SnAg₇ (Fm3̄m, No. 225), neutral Ag vacancy (next to 10 Ag and 2 Sn), 32-atom supercell by r2SCAN meta-GGA → mean outward displacement of first-shell atoms from the defect site -0.037 Å, maximum host-atom displacement 0.094 Å
Bi₂Ag₅O₆ (P3̄1m, No. 162), Mn replacing Ag (3-fold site), substitution level 1/15 by r2SCAN meta-GGA → energy of substitution -3.4 eV
SnCoAc₂O₆ (C2/m, No. 12), neutral Ac vacancy, 30-site supercell, all Δμ = 0 relative to the elemental phases by r2SCAN+rVV10 (remark: not the ground state; doubtful: it includes the strain energy of another functional's geometry) → defect formation energy 9.3 eV
Rh₂DySi₂ (I4/mmm, No. 139) by MGGAC → N(E) within ~0.2 eV of EF 0.605 states/eV per atom, spin polarisation of the electronic states near the Fermi level -34.62 %, maximum site-projected spin moment 4.691 μ_B [experiment: ordered moment 9.9 μB (for Dy, neutron diffraction)]